DFT results

According to PBEsol, the band of the symmetric Si-C stretch of CH3 bonded to Si (mixed with the symmetric Si-O stretch of O bonded to two Si; motion of the slab's own bonds; one mode per cell) at the reacting site after the step O-H* + SiMe3(NC4H8) → O-SiMe2(NC4H8)* + CH4 on α-cristobalite SiO2(101) with 4.9 single silanols per nm² (1.6 nm² cell) (remark: such values missed their lab check in r2SCAN+rVV10; the product may have lower forms; less sure, as it couples to atoms that were held) has a harmonic wavenumber of 619 cm-1.